Calculated properties

| compound | symmetry | case | method | remark | result |
|---|---|---|---|---|---|
| Si | - | Fe<sub>Si</sub> center, q = -1, spin S = 1/2 | r2SCAN | rough, as its electronic state depends on the k-points | on-site force constant of Fe (softest direction) 12.9 eV/Å²; on-site force constant of Fe (intermediate direction) 12.9 eV/Å²; on-site force constant of Fe (stiffest direction) 16.2 eV/Å² |
| gas-phase ion-pair formation e⁻ + SiI(NMe2) → SiI⁺ + NMe2⁻ + e⁻ | - | - | r²SCAN-D4//ωB97X-D3(BJ) | not checked against measurements | thermochemical threshold energy at 0 K 10.61 eV |
| alpha-Al2O3 | R-3c | C on Al's site next to N on O's site, charge -1, spin 1/2, about C1 symmetry, nucleus: Al with 5 O at 1.76 to 2.08 Å and 1 N at 1.99 Å, 2.96 Å from the atom with the most spin | r²SCAN on HSE06 geometries | this charge is never the stable one | quadrupole coupling eQVzz/h of ²⁷Al -4.82 MHz; net spin on the atom (in its Voronoi cell) 0.022 electrons |
| SiH2Cl2 adsorbed on bare Si0.5Ge0.5(100), with buckled dimers (p(2×2)) | - | coverage 0.82 per nm², intact | ωB97M-V//r²SCAN+rVV10 | the same calculation in r2SCAN+rVV10 missed its lab check; one random arrangement of the alloy; at best metastable, as a reacted form is lower in r2SCAN+rVV10 | adsorption energy (negative if bound) -0.60 eV |
| (-111)-oriented monoclinic ZrO<sub>2</sub> after surface hydroxylation (4.5 × 10¹⁴ OH/cm² in bridging sites) | - | surface O atom (bonded to H and 2 Zr; level with the surface's top heavy atom; one of 3 alike) | HSE06 ΔSCF on r²SCAN+rVV10 geometries | its lab check passed, but had no case like this | core-level O 1s binding energy (from the vacuum level, calibrated to one measured line) 535.68 eV; core-level O 1s binding-energy shift (relative to the substrate's own line) 1.04 eV |
| wurtzite-structure AlN with 8.33% of its cation sites occupied by Y | - | (0001) thin film under +2% biaxial strain, one quasirandom Al<sub>44</sub>Y<sub>4</sub>N<sub>48</sub> supercell, monodomain state | r²SCAN+rVV10 | this method missed its lab check | piezoelectric constant d33,f of a clamped film (along its normal) 7.42 pm/V |
| bare Co(0001) | - | C atom (in CH3; bonded to 3 H, and to 3 Co of the surface) of the adsorbed product of the step SiMe3* → SiMe2* + Me* (earlier: SiMe3(NMe2) dissociates at its bond to NMe2), coverage 1.19 per nm² | r²SCAN ΔSCF on r²SCAN+rVV10 geometries | its lab check passed, but had no case like this; the product may have lower forms | core-level C 1s binding energy (from the Fermi level, calibrated to one measured line) 283.90 eV |
| amorphous In-Ga-Zn oxide (In:Ga:Zn = 2:1:2) | - | O atom (bonded to 1 Ga and 3 Zn; 3.35 Å from the defect) at an O vacancy (charge 0; the missing O was bonded to 1 In and 3 Zn; nearest metals Zn at 1.5 Å, Zn at 1.6 Å, In at 2.0 Å, Zn at 3.1 Å and Ga at 3.6 Å) | r2SCAN | not checked against measurements; a learned potential made the glass; with the core hole its sign may differ | initial-state O 1s binding-energy shift (relative to its element's mean in the defect-free film) 0.54 eV; initial-state O 1s binding-energy shift (relative to the same atom without the defect) -0.30 eV |
| HfO<sub>2</sub>:Si (12.5 cat%) in the monoclinic P21/c phase | - | fully relaxed, single Hf<sub>28</sub>Si<sub>4</sub>O<sub>64</sub> SQS | r2SCAN | not checked against measurements; the monoclinic phase is strongly distorted | shortest edge of the pseudocubic cell 5.054 Å; middle edge of the pseudocubic cell 5.079 Å; longest edge of the pseudocubic cell 5.337 Å |
| gas-phase dissociative ionization e⁻ + AlCl3(NHMe2) → AlCl2(NHMe2) + Cl⁺ + 2 e⁻ | - | - | PBE0-D3(BJ)//ωB97X-D3(BJ) | not checked against measurements | thermochemical threshold energy at 0 K 18.23 eV |
| wurtzite-structure AlN with 8.33% of its cation sites occupied by Gd | - | (0001) thin film under +3% biaxial strain, one quasirandom Al<sub>44</sub>Gd<sub>4</sub>N<sub>48</sub> supercell, monodomain state | r2SCAN | not checked against measurements | elastic constant C11 308 GPa; elastic constant C12 100 GPa; elastic constant C13 105 GPa; elastic constant C33 266 GPa; elastic constant C44 119 GPa |
| baddeleyite-type HfO<sub>2</sub> | - | C<sub>O</sub>–C<sub>O</sub> complex, charge +1, at a 3-fold site of O, C1 symmetry, local vibrational mode: the only one, mainly a stretch of C-C | HSE06 at r²SCAN's lattice | its lab check passed, but had no case like this | harmonic wavenumber 1675 cm-1 |
| Ru(CO)<sub>5</sub>(g) + 5 O<sub>3</sub>(g) → Ru(s) + 5 CO<sub>2</sub>(g) + 5 O<sub>2</sub>(g) | - | - | CCSD(T) with measured sublimation enthalpies | - | reaction enthalpy at 298 K -20.10 eV |
| bare copper(111) | - | reaction Ru(EtCp)2 → Ru(EtCp)* + EtCp* (Ru(EtCp)2 = bis(ethylcyclopentadienyl)ruthenium) at a full inhibitor layer of butylamine (bound by BuNH2 → C4H10N* + ½ H2; 6.1 per nm²), at a gas pressure of 10 Pa, in a 1.48 nm² simulation cell | transition-state theory on rev-vdW-DF2//r²SCAN+rVV10 | not checked against measurements; a surface atom is drawn up, over an unknown barrier; from a constrained structure, not a true saddle; its electronic state is in doubt; the final products' energy is unknown; with estimated vibrations | log10 of the net rate per site in s⁻¹, ignoring competing reactions (150 °C) -47.5; log10 of the net rate per site in s⁻¹, ignoring competing reactions (250 °C) -38.5; log10 of the net rate per site in s⁻¹, ignoring competing reactions (350 °C) -32.4 |
| amorphous oxide with a metal composition of In:Ga:Zn = 2:1:1 | - | O atom (bonded to 4 In; 2.41 Å from the defect) at an O vacancy (charge +2; the missing O was bonded to 3 In and 1 Zn; nearest metals In at 2.2 Å, In at 2.2 Å, In at 2.4 Å, Zn at 2.9 Å and In at 3.6 Å) | r2SCAN | such values missed their lab check; a learned potential made the glass; includes a lasting rearrangement of the glass | quadrupole coupling C_Q of ¹⁷O 3.95 MHz; field-gradient asymmetry η 0.68 |
| the aqueous equilibrium [Cu(H2O)6]²⁺ + C2H7NO ⇌ [Cu(C2H7NO)(H2O)4]²⁺ + 2 H2O | - | ligand, in any protonation state: ethanolamine | ωB97M-V/SMD//B3LYP-D4 with no outer waters | this method missed its lab check; the method's mean absolute error on like measurements is 8.1 log units | log10 of the binding constant at 25 °C 10.4; standard Gibbs energy of reaction at 25 °C -59.1 kJ/mol |
| the fcc Ir(001) / 6.8 O atoms per nm² / fcc Ir(001) junction | - | listed from the bottom up, close-packed rows parallel | r2SCAN | an idealized interface | mean Bader charge of the interlayer's O atoms -0.83 e; shortest O-Ir distance 1.95 Å |
| adsorbed SiCl<sub>3</sub>OH on Si-terminated Mo<sub>5</sub>Si<sub>3</sub>(110) | - | - | optB88-vdW//rev-vdW-DF2 | the same calculation in rev-vdW-DF2 missed its lab check on binding energies | harmonic free energy of adsorption at 10 Pa (200 °C) 0.68 eV; harmonic free energy of adsorption at 10 Pa (300 °C) 0.93 eV; harmonic free energy of adsorption at 10 Pa (400 °C) 1.18 eV |
| dried amorphous SiO2, with strained, exposed Si and 1.4 free OH per nm² | - | reaction MoOCl4 → MoOCl2* + Cl* + Cl* (in which further bonds part too, opening one of the surface's Si-O bonds), 1.45 nm² cell, gas at 10 Pa | transition-state theory on ωB97M-V//r²SCAN+rVV10 | r2SCAN+rVV10 missed its lab check on sticking probabilities; a lower path may exist; one patch of a glass that a learned potential made; other bonds change too; the slab has a lower form; with estimated vibrations | log10 of the net rate per site in s⁻¹, ignoring competing reactions (150 °C) 4.2; log10 of the net rate per site in s⁻¹, ignoring competing reactions (250 °C) 4.2; log10 of the net rate per site in s⁻¹, ignoring competing reactions (350 °C) 4.1; log10 of the net rate per site in s⁻¹, ignoring competing reactions (450 °C) 3.9 |
| In<sub>2</sub>O<sub>3</sub> in the amorphous phase | - | O atom (bonded to 4 In; 3.62 Å from the defect) at interstitial H (charge +1; as a hydroxyl; nearest metals In at 2.6 Å, In at 2.6 Å, In at 2.8 Å, In at 2.8 Å and In at 3.5 Å) | LAK on r²SCAN geometries | such values missed their lab check; a learned potential made the glass | quadrupole coupling C_Q of ¹⁷O 2.11 MHz |
| AlCpI adsorbed on Al/Ni-terminated NiAl(110) | - | - | r²SCAN+rVV10//rev-vdW-DF2 | the same calculation in rev-vdW-DF2 missed its lab check; some starts fell apart, so it may be short-lived | formation energy (against Al(s), CH4(g), HI(g) and H2(g)) 3.80 eV |
| polar orthorhombic (Pca21) ZrO2 with Sc on 6.25% of the cation sites and compensating vacancies on 1.56% of the O sites | - | (111) film at -2% biaxial strain, one quasi-random Zr30Sc2O63 cell, lowest unconstrained path found for polarization reversal in 32 formula units | r²SCAN+rVV10 | not checked against measurements; its saddle is one of uniform reversal | switching barrier 17.3 meV per formula unit |
| bromellite (BeO) | - | interstitial H (H<sub>i</sub>) diffusion, path: the lowest for long-range travel within one plane, charge -1 | r2SCAN | not checked against measurements | migration barrier 1.38 eV; migration volume (positive if pressure raises the barrier) 3.7 Å³; slope of the migration barrier with tensile biaxial strain in the (001) plane -2 meV/%; slope of the migration barrier with tensile strain under uniaxial stress along [100] (minimum over orientations) -1 meV/%; slope of the migration barrier with tensile strain under uniaxial stress along [100] (maximum over orientations) 0 meV/% |
| O(ads) on bare Al(111), atomic adsorption | - | adsorbate density 0.91 nm^-2 | rev-vdW-DF2 | the same calculation in r2SCAN+rVV10 missed its lab check | adsorption energy (negative if bound) -7.63 eV; adsorption energy (against half a free O2 molecule) -4.55 eV |